Q: What does r2SCAN give for monoclinic Be2MgO10Si2Y2 (#14)?
A: The ρ is 3.99 g/cm³, the E_hull (compound itself excluded from the hull) is 82 meV/atom and the cohesive energy (E_coh) is 6.52 eV atom⁻¹.

Task: estimate the r2SCAN result for orthorhombic yttrium hafnium oxide (Y2HfO5) (#63).
Answer: ρ 5.84 g/cm³, E_hull (compound itself excluded from the hull) 50 meV/atom and cohesive energy (E_coh) 7.43 eV atom⁻¹

Q: What does r2SCAN give for Na2GaTeO4F3 (Imma)?
A: The ρ is 4.59 g/cm³, the E_hull (compound itself excluded from the hull) is 51 meV/atom and the cohesive energy (E_coh) is 4.03 eV atom⁻¹.

Q: What does r2SCAN give for orthorhombic GeO3Rb2 (#36)?
A: The ρ is 4.01 g/cm³ and the cohesive energy (E_coh) is 4.19 eV atom⁻¹.

Task: estimate the r²SCAN+U result for orthorhombic MgMnO4Si (#62).
Answer: ρ 3.68 g/cm³ and E_hull (compound itself excluded from the hull) -5 meV/atom

Q: What does r²SCAN+U give for trigonal nickel manganese oxide (Ni8MnO9) (#162)?
A: The ρ is 6.61 g/cm³ and the E_hull (compound itself excluded from the hull) is 6 meV/atom.

Task: estimate the r²SCAN+rVV10 result for tetragonal niobium cobalt antimonide (Nb4Co5Sb5) (#82).
Answer: ρ 8.39 g/cm³, E_hull (compound itself excluded from the hull) -135 meV/atom and cohesive energy (E_coh) 5.08 eV atom⁻¹

Q: What does r²SCAN+rVV10 give for hexagonal intermetallic Mg2RhGa (#194)?
A: The ρ is 5.30 g/cm³, the E_hull (compound itself excluded from the hull) is 15 meV/atom, the cohesive energy (E_coh) is 3.59 eV atom⁻¹ and the density of states at the Fermi energy is 0.57 per eV per atom.

Task: estimate the PBEsol result for trigonal intermetallic LiMgPtGa (#164).
Answer: ρ 7.52 g/cm³, E_hull (compound itself excluded from the hull) 45 meV/atom and density of states at the Fermi energy 0.38 per eV per atom

Q: What does r2SCAN give for monoclinic HfIrLaO6Sr (#7)?
A: The ρ is 8.81 g/cm³, the E_hull (compound itself excluded from the hull) is 56 meV/atom and the cohesive energy (E_coh) is 6.55 eV atom⁻¹.

Q: What does r2SCAN give for rhombohedral nickel gallium antimonide (Ni3Ga4Sb) (#160)?
A: The ρ is 7.91 g/cm³, the cohesive energy (E_coh) is 3.79 eV atom⁻¹ and the density of states at the Fermi energy is 0.273 per eV per atom.

Task: estimate the r2SCAN result for TiNbGaGe3 (C2).
Answer: ρ 7.39 g/cm³, E_hull (compound itself excluded from the hull) 39 meV/atom, cohesive energy (E_coh) 4.64 eV atom⁻¹ and density of states at the Fermi energy 0.32 per eV per atom